First-principles data

Within r2SCAN ΔSCF, a complex of a Hf-on-Ga substitution and a Mg-on-Ga substitution in β-Ga2O3 (space group C2/m) (charge 0, on the Ga site with 6 O at 1.94 to 2.07 Å, atom: Mg with 6 O at 1.99 to 2.19 Å, part of the defect) (remark: such values missed their lab check, which had only other elements; the frozen core may make Mg's shifts 10 to 20% too large) is found to have a ΔEB(Mg 2p) relative to Mg_Ga (q = -1) of 0.54 eV, an initial-state contribution to the Mg 2p core-level shift relative to substitutional Mg on the Ga site in charge state -1 of 0.55 eV and a final-state screening term in ΔEB(Mg 2p) relative to Mg_Ga(q = -1) of -0.01 eV. Within r²SCAN, interstitial oxygen near the HfO2/Si(001) heterointerface (0.7 Å into the Si from interface 1, the upper (001) face of Si against HfO2, bonded to 2 Hf + 1 Si at charge 0, bonded to 3 Hf at charge -2) (remark: one site in one model; includes a wider rearrangement of the stack; its rebonding leaves an atom further out short of a bond; the defect moves or rebonds away from this site; not converged with the cell's size; its depth differs with its charge; the same calculation in HSE06 missed its lab check) is found to have an effective correlation energy U for defect charge q = -1 of -1.96 eV.